With DD-PBE0 on HSE06 geometries, we obtain for Sc on Hf's site next to interstitial H in HfO2 (Pca21) (charge -1, spin 1/2, about C1 symmetry, nucleus: Hf with 7 O at 2.03 to 2.27 Å, 4.71 Å from the atom with the most spin) (remark: this charge is never the stable one; the electron may be partly the host's own) a net spin on the atom (in its Voronoi cell) of 0.006 electrons.